First-principles data

Task: estimate the ωB97M-V without VV10//ωB97X-D3(BJ) result for gaseous CuCl(SMe2) (name: chloro(dimethyl sulfide)copper) (remark: not checked against measurements).
Answer: isotropic static electronic polarizability 12.7 Å³

Q: What does PBE0-D3(BJ)//ωB97X-D3(BJ) give for the association complex formed by ScCl₃ and Zn(C₂H₅)₂ in the gas phase before they exchange ligands to yield Sc(C₂H₅)Cl₂ and Zn(C₂H₅)Cl (singlet state) (remark: not checked against measurements)?
A: The enthalpy relative to the separated reactants at 298 K is -120.7 kJ mol⁻¹.

Task: estimate the r²SCAN on r²SCAN+rVV10 geometries result for a C atom (in C2H5N; bonded to 3 H and N) of the adsorbed product of the step NMe2* → MeN=CH2* + H* (earlier: NMe2 is adsorbed alone) on uncovered (0001) face of ruthenium (surface coverage 0.99 nm⁻²) (remark: the product may have lower forms).
Answer: initial-state Bader charge of C (no core hole) 0.29 e, Bader charge of C with the core hole (hole charge included) -0.75 e and Bader electrons gained by the adsorbate upon core-hole creation (overestimates the charge transfer) 0.58

Task: estimate the RPBE on r²SCAN+rVV10 geometries result for one Al atom on free-standing pristine monolayer GaS (remark: not checked against measurements).
Answer: trans-sheet penetration energy barrier measured from the as-landed position 1.63 eV

Task: estimate the PBEsol result for wurtzite-structure GaN with 8.33% of its cation sites occupied by Yb (no applied stress, one SQS realization with cell contents Ga₄₄Yb₄N₄₈, uniformly poled (one domain)) (remark: not checked against measurements).
Answer: piezoelectric stress constant e33 1.03 C m⁻², piezoelectric stress constant e31 -0.48 C m⁻², piezoelectric stress constant e15 -0.29 C m⁻² and effective thin-film piezoelectric coefficient e31,f -0.81 C m⁻²

Q: What does HSE06 on r²SCAN geometries give for the nearest metal to an H on metal at interstitial H (charge -1) in amorphous In-Ga-Zn oxide (In:Ga:Zn = 5:1:6) (remark: such values missed their lab check, which had only other elements; a learned potential made the glass; some sites include a lasting rearrangement of the glass; most sites probably have a lower form)?
A: The mean absolute ¹¹⁵In NQCC (C_Q) for 6 sites occupied by In is 209 MHz, the ¹¹⁵In nuclear quadrupole coupling constant C_Q (absolute value, minimum over 6 indium sites) is 172 MHz, the maximum magnitude of the ¹¹⁵In quadrupolar coupling constant C_Q over 6 In sites is 261 MHz and the 1σ spread in the magnitude of C_Q(¹¹⁵In) across 6 In sites is 37 MHz.

Q: What does r²SCAN with semicore states give for an O atom (bonded to 2 Ga and 2 Zn at 1.87 to 2.06 Å) in amorphous InGaZnO_x (In/Ga/Zn molar ratio 2/1/2) (melt-quench model no. 3, without defects) (remark: such values missed their lab check; a learned potential made the glass)?
A: The ¹⁷O NMR quadrupolar coupling parameter C_Q is 2.48 MHz.

Task: estimate the r²SCAN+rVV10 result for the polar Pca2₁ phase of ZrO₂ with 6.25 cat.% Ce (Zr₃₀Ce₂O₆₄ SQS (one configuration), (001) film strained biaxially by +1%, collective polarization reversal, anions crossing the cation planes, Pbcm-mediated) (remark: not checked against measurements).
Answer: energy barrier for polarization reversal 134.3 meV per formula unit, ΔE between final and initial polarization states, E_final − E_initial, with dopants kept on their original sites -0.1 meV per formula unit and c-axis spontaneous polarization, half the polarization change on switching 69.6 μC cm⁻²

Q: What does r²SCAN with HSE06 band edges give for an interstitial Ti atom in α-quartz GeO₂ (remark: a lower state may be missing; less sure for a partly filled d or f shell; a charge may not be stable; the host's gap may be too narrow)?
A: The (2+/+) charge transition level above the VBM is 3.81 eV, the (2+/+) charge transition level below the CBM is 1.68 eV, the (+/0) charge transition level above the VBM is 3.81 eV and the (+/0) charge transition level below the CBM is 1.67 eV.

Q: What does B2GP-PLYP-D3(BJ)//ωB97X-D3(BJ) give for the gas-phase electron–ZnFI collision process yielding the ZnF⁺ fragment ion, a neutral I atom and 2 free electrons (remark: not checked against measurements)?
A: The thermochemical threshold E_th(0 K) is 12.64 eV.

Task: estimate the RPBE//rev-vdW-DF2 result for the reaction Mo(CO)5* → Mo(CO)4* + CO* on Si-terminated tetragonal MoSi2(112) (remark: this method puts whole depositions too far uphill).
Answer: ΔE_r (each adsorbed species calculated separately) 0.12 eV

Task: estimate the PBEsol on HSE06 geometries result for a carbon divacancy (V_C–V_C) in 4H-SiC (4H polytype, charge +1, spin 1/2, on the hexagonal site of C and the quasi-cubic site of C, about Cs symmetry, nucleus: C with 4 Si at 1.87 to 2.03 Å, 3.43 Å from the atom with the most spin, mean of 2 alike).
Answer: isotropic ¹³C hyperfine coupling constant 30.4 MHz, anisotropic ¹³C HFC A_aniso (A∥ = A_iso + 2A_aniso) 4.32 MHz and Voronoi spin population of the atom 0.045 electrons

Q: What does r2SCAN give for layered hexagonal (held flat) GaN with compensating vacancies on 2.08% of the cation sites and compensating vacancies on 2.08% of the N sites (fully relaxed Ga₄₇N₄₇ supercell) (remark: not checked against measurements)?
A: The relative energy (wurtzite phase = 0) is 424.2 meV per formula unit.

Task: estimate the PBEsol result for ZrO₂:(Y,Ta) in the polar Pca2₁ phase, on 3.12% and 3.12% of cation sites respectively (zero external stress, one special quasi-random Zr₃₀YTaO₆₄ cell, domain-wall-free switching with interchange of the spacer and polar layers) (remark: not checked against measurements).
Answer: ΔE between final and initial polarization states, E_final − E_initial, with dopants kept on their original sites 0.0 meV per formula unit and c-axis spontaneous polarization, half the polarization change on switching 54.0 μC cm⁻²

Q: What does RPBE on r²SCAN+rVV10 geometries give for single Na atom on free-standing ML 1T-ZrS₂ with a top-bottom S vacancy pair at the shortest possible separation (remark: not checked against measurements; the empty opening is metastable)?
A: The trans-sheet penetration energy barrier measured from the as-landed position is 2.02 eV.

Task: estimate the DD-r²SCAN result for an Al self-interstitial in α-Al₂O₃ (charge-state-specific ground-state geometry) (remark: not checked against measurements).
Answer: lowest diagonal component of the elastic dipole tensor in its principal axes, for charge state +3 and a Fermi level at the valence band edge (positive if it swells the crystal) 5.2 eV, intermediate principal value of the force dipole tensor (elastic dipole, positive for dilation of the crystal) in the +3 charge state, E_F at the valence band top 5.2 eV and largest principal value of the elastic dipole tensor in charge state +3 with the Fermi level at the VBM (positive for lattice expansion) 50.9 eV

Q: What does HSE06 (relaxed in HSE06) give for interstitial O in amorphous In-Zn oxide (In:Zn = 2:1) (at a site where it rests at charge 0 as a peroxide ion, with O bonded to In at 2.22 Å, In at 2.25 Å, and O bonded to In at 2.22 Å, In at 2.31 Å, Zn at 2.40 Å, Fermi level at the conduction band minimum, against ½O2) (remark: a learned potential made the glass; not checked against measurements, and a related check on crystals missed; one site in one model)?
A: The energy of formation for charge state 0 is 0.73 eV, the energy of formation for charge state -1 is 0.47 eV and the energy of formation for charge state -2 is -0.50 eV.

Task: estimate the r²SCAN with HSE06 band edges + a polaron self-interaction correction result for Zn on Y's site in cubic Y2O3 (Ia-3) (on the 24d site with 6 O neighbours at a mean 2.28 Å, in the growth that favours it most, with chemical potentials relative to the elements of -2.18 eV for Zn and -8.04 eV for Y) (remark: not checked against measurements).
Answer: formation energy in the 0 charge state with the Fermi level at the valence band maximum 2.46 eV

Q: What does ωB97X-D3(BJ) give for gaseous Ru(acac)3 (name: tris(acetylacetonato)ruthenium)?
A: The vibrational zero-point energy is 9.335 eV.

Q: What does r²SCAN+rVV10//rev-vdW-DF2 give for the splitting of surface-bound SiH₂SiH₂ into 2 surface-bound SiH₂ fragments on silicon-terminated NbSi₂(101̄2) (remark: the same calculation in rev-vdW-DF2 missed its lab check; an adsorbate has partly split)?
A: The E_a from the adsorbed reactant is 0.29 eV.

Q: What does scalar-relativistic ωB97M-V give for a neutral N atom interacting with a neutral Ga atom in vacuum (lowest state found, head-on (180° c.m. scattering), c.m. energies) (remark: not checked against measurements)?
A: The minimum interatomic separation R_min in a collision at 1 eV is 1.429 Å, the minimum interatomic separation R_min in a collision at 3 eV is 1.343 Å, the minimum interatomic separation R_min in a collision at 10 eV is 1.186 Å, the minimum interatomic separation R_min in a collision at 30 eV is 0.997 Å, the minimum interatomic separation R_min in a collision at 100 eV is 0.759 Å and the minimum interatomic separation R_min in a collision at 300 eV is 0.558 Å.

Task: estimate the transition-state theory on r²SCAN+rVV10 result for the reaction N-H* + InMe3 → N-InMe2* + CH4 (first ligand exchange) on SiO₂(101) (α-cristobalite, 4.9 NH₂/nm²) (1.63 nm² surface cell) (remark: this method missed its lab check on barriers; the surface is metastable, as it has a lower form).
Answer: base-10 logarithm of the forward reaction rate constant (s⁻¹) from the adsorbed complex at 100 °C -2.7, base-10 logarithm of the forward reaction rate constant (s⁻¹) from the adsorbed complex at 200 °C 0.6, base-10 logarithm of the forward reaction rate constant (s⁻¹) from the adsorbed complex at 300 °C 2.7 and base-10 logarithm of the forward reaction rate constant (s⁻¹) from the adsorbed complex at 400 °C 4.2

Task: estimate the PBEsol on r²SCAN geometries result for an extra Cu atom in amorphous W36Si14N50 (relaxed from the largest voids, mean over sites) (remark: the same calculation in r2SCAN missed its lab check; a learned potential made the glass; the glass settled further at some sites; single hops understate the barrier to diffusion).
Answer: activation energy of the lowest-barrier elementary jump 0.79 eV and saddle-point solution energy of the lowest-barrier hop vs. bulk Cu 1.15 eV

Task: estimate the PBEsol ΔSCF on r²SCAN+rVV10 geometries result for a Cl atom (in Cl4Mo; bonded to Mo, and to W of the surface; one of 2 alike) of the adsorbed product of the step MoCl5 → MoCl4* + Cl* on uncovered (110) face of tungsten (surface coverage 0.88 nm⁻²) (remark: not checked against measurements; the product may have lower forms).
Answer: Cl 2p3/2 BE shift (after adding the work function of the surface without adsorbates, reference: Cl attached to H in HCl vapor) -3.48 eV

Q: What does TASK give for Si on C's site near the interface of SiO2 on the polar faces of 4H-SiC (6.4 Å into the 4H-SiC from interface 1, the Si face, (0001), of 4H-SiC against SiO2, at a site bonded to 4 Si) (remark: one site in one model; the same calculation in HSE06 missed its lab check)?
A: The effective Hubbard correlation energy U of the defect at charge +1 is 0.50 eV.

Task: estimate the HSE06 on r²SCAN geometries result for an O atom (bonded to 1 In and 3 Zn at 1.96 to 2.10 Å) in amorphous InGaZnO_x (In/Ga/Zn molar ratio 1/1/4) (melt-quench model no. 3, without defects) (remark: such values missed their lab check; a learned potential made the glass).
Answer: ¹⁷O NMR quadrupolar coupling parameter C_Q -3.46 MHz

Task: estimate the PBEsol ΔSCF on r²SCAN+rVV10 geometries result for a surface In atom (bonded to 4 O, and to Cl of the adsorbate; 1.1 Å below the adsorbate-free surface's top heavy atom) beside intact adsorbed GaCl3 on bare a-InGaZnO₄ surface (surface coverage 0.86 nm⁻²) (remark: its lab check passed, but had no case like this; one small patch, and a learned potential made the glass; partly dissociated, with a bond stretched by over 18%).
Answer: XPS chemical shift of In 3d5/2 from the substrate component 0.13 eV

Task: estimate the r²SCAN ΔSCF result for the Al-H pair (Al_Ge–Hᵢ) in Ge (at the measured lattice, charge 0, atom: Al with 1 H at 1.69 Å and 3 Ge at 2.41 to 2.43 Å, part of the defect) (remark: such values missed their lab check, which had only other elements; one k-point can split like atoms by about 0.3 eV).
Answer: ΔE_B(Al 2p) relative to Al_Ge (q = -1) 0.78 eV, initial-state component of the Al 2p XPS chemical shift, referenced to aluminum substituting for germanium in the -1 charge state 0.69 eV and final-state contribution to the Al 2p core-level shift relative to Al on the Ge site in charge state -1 0.09 eV

Task: estimate the transition-state theory on rev-vdW-DF2//r²SCAN+rVV10 result for the reaction [C4H9S]* + SiH3(NiPr2) → NiPr2* + [C4H9S]SiH3 (SiH3(NiPr2) = (diisopropylamino)silane) at a full inhibitor layer of butanethiol (bound by BuSH → C4H9S* + ½ H2; 6.1 per nm²) on clean (111) facet of Cu (supercell area 1.48 nm², p_gas = 10 Pa) (remark: not checked against measurements; a surface atom is drawn up, over an unknown barrier; an inhibitor lifts off the surface, over an unknown barrier; from a constrained structure, not a true saddle; the final products' energy is unknown; with estimated vibrations).
Answer: log10 of the net rate per site in s⁻¹ at 150 °C, ignoring competing reactions -38.5, log10 of the net rate per site in s⁻¹ at 250 °C, ignoring competing reactions -31.4 and log10 of the net rate per site in s⁻¹ at 350 °C, ignoring competing reactions -26.5

Q: What does PBEsol give for Zr-doped anatase TiO₂ (2 Zr replacing Ti per 8 f.u.) (single stress-free SQS cell, P1̄, axes as in undistorted anatase, a ≤ b) (remark: the same calculation in r2SCAN+rVV10 missed its lab check)?
A: The soft-mode frequency along the a axis is 110 1/cm, the soft-mode frequency (E ∥ b) is 57 1/cm, the polar soft-mode frequency ω_SM along c is 296 1/cm, the soft-mode fraction of the ionic dielectric constant along a is 0.56, the relative weight of the soft mode in the phonon part of the permittivity (E ∥ b) is 0.12 and the Δε_soft/ε_ion along c is 0.44.

Q: What does HSE06 on r²SCAN geometries give for an H atom (neighbours Zn at 1.93 Å (which has 3 O), In at 1.94 Å (4 O); nearest O at 2.74 and 2.81 Å) at an O vacancy holding one H (charge +1; as H on metal; the missing O was bonded to 2 In and 2 Zn; nearest metals Zn at 2.0 Å, In at 2.1 Å, In at 2.4 Å, Zn at 2.6 Å and Zn at 3.1 Å) in amorphous In-Ga-Zn oxide (In:Ga:Zn = 3:1:1) (remark: such values missed their lab check, which had only other elements; a learned potential made the glass; the sign means little, as η is near 1)?
A: The ²H QCC (C_Q) is 0.030 MHz and the η (EFG) is 0.93.

Q: What does r2SCAN give for Mn substituting for Al at the Σ3 (111)[1-10] symmetric tilt grain boundary in CsCl-type RuAl (1.62 solute atoms per nm²) (remark: not checked against measurements; the solute's site lies off the boundary plane)?
A: The most-stable-site segregation energy, bulk RuAl same-site reference, negative when bound is 0.01 eV.